Calculated properties

LuTeH (space group P-6m2), (11-20) surface, 7.7 Å film | r2SCAN+D3(BJ)-ATM+SOC | surface energy 0.89 J/m²